PBE predicts that Bi1 Ta1 in P-3m1 has a D_calc of 11.09 g cm⁻³, a decomposition energy ΔEd (compound minus competing phases) of 164 meV per atom, a cohesive energy of 5.17 eV atom⁻¹ and a N(EF) of 0.61 per eV per atom.
r2SCAN predicts that Cu6CdO8 in Fm-3m has a D_calc of 5.40 g cm⁻³, a decomposition energy ΔEd (compound minus competing phases) of 59 meV per atom, a cohesive energy of 3.90 eV atom⁻¹ and a N(EF) of 0.42 per eV per atom.